Calculated properties

| crystal | space group | system | functional | remark | result |
|---|---|---|---|---|---|
| (101̄) NbMn₂P₁₂ surface | C2/c, no. 15 | - | DFT-r2SCAN | on (10−1), next to P | r2SCAN NH₃* dissociation barrier 0.74 eV; r2SCAN energy of NH₃ fragments coadsorbed on neighboring sites -0.77 eV; energy of the NH₃ dissociation transition state with the r2SCAN functional -0.292 eV |
| Hf3ZrC4 | Pm-3m | (100) surface | DFT-r2SCAN | on the HfC side of (100), N next to Hf, H to C and Hf | r2SCAN NH₃* dissociation barrier 0.87 eV; energy barrier for dissociating gaseous NH₃ on the surface (r²SCAN) 0.00 eV; energy of the NH₃ dissociation transition state with the r2SCAN functional 0.001 eV |
| (101̄1) AlB2-type YSi₂ surface | - | - | DFT-r2SCAN | on (10−11), N next to Y, H to Si and Y | r2SCAN NH₃* dissociation barrier 1.41 eV; energy barrier for dissociating gaseous NH₃ on the surface (r²SCAN) 0.48 eV; energy of the NH₃ dissociation transition state with the r2SCAN functional 0.475 eV |
| AuGaO2 | P63/mmc | (10-10) surface | DFT-r2SCAN | on (10−10), N next to Ga, H to O | r2SCAN NH₃* dissociation barrier 0.94 eV; r2SCAN energy of NH₃ fragments coadsorbed on neighboring sites -0.20 eV; energy of the NH₃ dissociation transition state with the r2SCAN functional -0.172 eV |
| (001) MoSb₂Se surface | P2₁/c, no. 14 | - | DFT-r2SCAN | on the Se side of (001), next to Sb | r2SCAN NH₃* dissociation barrier 1.08 eV; energy barrier for dissociating gaseous NH₃ on the surface (r²SCAN) 0.75 eV; r2SCAN energy of NH₃ fragments coadsorbed on neighboring sites 0.20 eV; energy of the NH₃ dissociation transition state with the r2SCAN functional 0.745 eV |
| (112) Sr₂Zn₅Si₃ surface | P4mm, no. 99 | - | DFT-r2SCAN | on the Si side of (112), N nearest to Zn, H to Si | r2SCAN NH₃* dissociation barrier 1.32 eV; energy barrier for dissociating gaseous NH₃ on the surface (r²SCAN) 0.49 eV; energy of the NH₃ dissociation transition state with the r2SCAN functional 0.494 eV |
| (110) Mn₂FeGe surface | F4̄3m, no. 216 | - | DFT-r2SCAN | on (110), next to Mn | r2SCAN NH₃* dissociation barrier 0.99 eV; energy barrier for dissociating gaseous NH₃ on the surface (r²SCAN) 0.13 eV; energy of the NH₃ dissociation transition state with the r2SCAN functional 0.133 eV |
| (112̄0) hexagonal ZrO surface | - | - | DFT-r2SCAN | on the Zr side of (11−20), next to Zr | r2SCAN NH₃* dissociation barrier 0.46 eV; energy of the NH₃ dissociation transition state with the r2SCAN functional -0.718 eV; r2SCAN energy of NH₃ fragments coadsorbed on neighboring sites -3.10 eV |
| (101̄10) Dy₅S₄ surface | R3̄m, no. 166 | - | DFT-r2SCAN | on (1 0 −1 10), next to Dy | r2SCAN NH₃* dissociation barrier 0.66 eV; r2SCAN energy of NH₃ fragments coadsorbed on neighboring sites -2.78 eV; energy of the NH₃ dissociation transition state with the r2SCAN functional -0.279 eV |
| (110) VMo₄Ge₃ surface | I4/mcm, no. 140 | - | DFT-r2SCAN | on (110), next to Mo | r2SCAN NH₃* dissociation barrier 1.13 eV; r2SCAN energy of NH₃ fragments coadsorbed on neighboring sites -1.15 eV; energy of the NH₃ dissociation transition state with the r2SCAN functional -0.29 eV |
| Hf2ZrC2 | R-3m | (0001) surface | DFT-r2SCAN | on (0001), next to Hf | r2SCAN NH₃* dissociation barrier 0.27 eV; r2SCAN energy of NH₃ fragments coadsorbed on neighboring sites -3.59 eV; energy of the NH₃ dissociation transition state with the r2SCAN functional -0.696 eV |
| (101̄4) PrTiN₂ surface | R3̄m, no. 166 | - | DFT-r2SCAN | on (10−14), N next to Pr, H to N and Pr | r2SCAN NH₃* dissociation barrier 0.24 eV; energy of the NH₃ dissociation transition state with the r2SCAN functional -0.466 eV |
| (101̄4) Sc₂AsS surface | R3̄m, no. 166 | - | DFT-r2SCAN | on (10−14), N next to Sc, H to As and Sc | r2SCAN NH₃* dissociation barrier 1.60 eV; energy barrier for dissociating gaseous NH₃ on the surface (r²SCAN) 0.66 eV; r2SCAN energy of NH₃ fragments coadsorbed on neighboring sites 0.60 eV; energy of the NH₃ dissociation transition state with the r2SCAN functional 0.662 eV |
| Sc3Se | Cmcm | (010) surface | DFT-r2SCAN | on the second side of (010), next to Sc | r2SCAN NH₃* dissociation barrier 0.65 eV; r2SCAN energy of NH₃ fragments coadsorbed on neighboring sites -2.55 eV; energy of the NH₃ dissociation transition state with the r2SCAN functional -0.53 eV |
| (110) full-Heusler Co₂TiGe surface | - | - | DFT-r2SCAN | on (110), next to Ti | r2SCAN NH₃* dissociation barrier 0.81 eV; energy of the NH₃ dissociation transition state with the r2SCAN functional -0.397 eV |
| (100) ErCoC₂ surface | Amm2, no. 38 | - | DFT-r2SCAN | on (100), nearest to Co and Er | r2SCAN NH₃* dissociation barrier 0.57 eV; r2SCAN energy of NH₃ fragments coadsorbed on neighboring sites -1.72 eV; energy of the NH₃ dissociation transition state with the r2SCAN functional -0.534 eV |
| (311) cubic Laves phase HfNi₂ surface | - | - | DFT-r2SCAN | on (311), N next to Hf, H to Hf and Ni | r2SCAN NH₃* dissociation barrier 0.69 eV; energy of the NH₃ dissociation transition state with the r2SCAN functional -0.748 eV |
| (001) MgMnGe surface | P4/nmm, no. 129 | - | DFT-r2SCAN | on (001), N next to Mg, H to Ge | r2SCAN NH₃* dissociation barrier 1.35 eV; energy barrier for dissociating gaseous NH₃ on the surface (r²SCAN) 0.32 eV; r2SCAN energy of NH₃ fragments coadsorbed on neighboring sites 0.24 eV; energy of the NH₃ dissociation transition state with the r2SCAN functional 0.324 eV |
| (100) Re₄As₅S₄ surface | F4̄3m, no. 216 | - | DFT-r2SCAN | on (100), N next to Re, H to As | r2SCAN NH₃* dissociation barrier 1.41 eV; energy barrier for dissociating gaseous NH₃ on the surface (r²SCAN) 0.21 eV; r2SCAN energy of NH₃ fragments coadsorbed on neighboring sites -0.18 eV; energy of the NH₃ dissociation transition state with the r2SCAN functional 0.214 eV |
| (011) NaBa₃O surface | Amm2, no. 38 | - | DFT-r2SCAN | on the Ba side of (011), N next to Ba, H to Ba and O | r2SCAN NH₃* dissociation barrier 0.51 eV; energy of the NH₃ dissociation transition state with the r2SCAN functional -0.034 eV |
| (001) Sc₄TiN₅ surface | I4/mmm, no. 139 | - | DFT-r2SCAN | on the first side of (001), N next to Sc, H to N and Sc | r2SCAN NH₃* dissociation barrier 0.60 eV; energy barrier for dissociating gaseous NH₃ on the surface (r²SCAN) 0.01 eV; energy of the NH₃ dissociation transition state with the r2SCAN functional 0.005 eV |
| (001) BaCe₂O₄ surface | Pnma, no. 62 | - | DFT-r2SCAN | on (001), N next to Ba, H to Ba and O | r2SCAN NH₃* dissociation barrier 0.52 eV; energy of the NH₃ dissociation transition state with the r2SCAN functional -0.267 eV |
| (0001) Mn₂Al₅ surface | P6₃/mmc, no. 194 | - | DFT-r2SCAN | on the first side of (0001), N next to Al, H to Al and Mn | r2SCAN NH₃* dissociation barrier 0.88 eV; energy of the NH₃ dissociation transition state with the r2SCAN functional -0.2 eV |
| Ca2LaGa4 | Immm | (001) surface | DFT-r2SCAN | on (001), N next to Ca, H to Ca and Ga | r2SCAN NH₃* dissociation barrier 0.91 eV; energy barrier for dissociating gaseous NH₃ on the surface (r²SCAN) 0.17 eV; energy of the NH₃ dissociation transition state with the r2SCAN functional 0.169 eV |
| LaAuGe | P63mc | (10-12) surface | DFT-r2SCAN | on the first side of (10−12), N next to La, H to Ge and La | r2SCAN NH₃* dissociation barrier 1.04 eV; energy barrier for dissociating gaseous NH₃ on the surface (r²SCAN) 0.10 eV; r2SCAN energy of NH₃ fragments coadsorbed on neighboring sites -1.31 eV; energy of the NH₃ dissociation transition state with the r2SCAN functional 0.1 eV |
| (101̄0) Yb₃Ge₅ surface | P6̄2m, no. 189 | - | DFT-r2SCAN | on the YbGe side of (10−10), N next to Yb, H to Ge and Yb | r2SCAN NH₃* dissociation barrier 1.06 eV; r2SCAN energy of NH₃ fragments coadsorbed on neighboring sites -0.87 eV; energy of the NH₃ dissociation transition state with the r2SCAN functional -0.103 eV |
| (101̄0) Th₅Pb₄ surface | P6₃/mcm, no. 193 | - | DFT-r2SCAN | on (10−10), next to Th | r2SCAN NH₃* dissociation barrier 0.92 eV; r2SCAN energy of NH₃ fragments coadsorbed on neighboring sites -1.97 eV; energy of the NH₃ dissociation transition state with the r2SCAN functional -0.151 eV |
| ScTiO | P4/nmm | (001) surface | DFT-r2SCAN | on (001), next to Sc | r2SCAN NH₃* dissociation barrier 1.15 eV; energy barrier for dissociating gaseous NH₃ on the surface (r²SCAN) 0.45 eV; r2SCAN energy of NH₃ fragments coadsorbed on neighboring sites -1.75 eV; energy of the NH₃ dissociation transition state with the r2SCAN functional 0.455 eV |
| (101̄2) La₂YO₃ surface | P3̄m1, no. 164 | - | DFT-r2SCAN | on (10−12), N next to La and Y, H to La | r2SCAN NH₃* dissociation barrier 0.89 eV; r2SCAN energy of NH₃ fragments coadsorbed on neighboring sites -2.07 eV; energy of the NH₃ dissociation transition state with the r2SCAN functional -0.101 eV |
| (110) Mg₁₇GaAl₁₁ surface | Cm, no. 8 | - | DFT-r2SCAN | on the Mg2GaAl side of (110), next to Mg | r2SCAN NH₃* dissociation barrier 1.34 eV; energy barrier for dissociating gaseous NH₃ on the surface (r²SCAN) 0.42 eV; r2SCAN energy of NH₃ fragments coadsorbed on neighboring sites -1.41 eV; energy of the NH₃ dissociation transition state with the r2SCAN functional 0.424 eV |
| (110) Li₂BaGa₃ surface | Cmcm, no. 63 | - | DFT-r2SCAN | on the Ba side of (110), next to Ba and Li | r2SCAN NH₃* dissociation barrier 0.70 eV; energy barrier for dissociating gaseous NH₃ on the surface (r²SCAN) 0.17 eV; energy of the NH₃ dissociation transition state with the r2SCAN functional 0.171 eV |
| (011̄2) Ti₈C₅ surface | R3̄m, no. 166 | - | DFT-r2SCAN | on the Ti2C side of (01−12), next to Ti | r2SCAN NH₃* dissociation barrier 0.50 eV; r2SCAN energy of NH₃ fragments coadsorbed on neighboring sites -2.85 eV; energy of the NH₃ dissociation transition state with the r2SCAN functional -0.457 eV |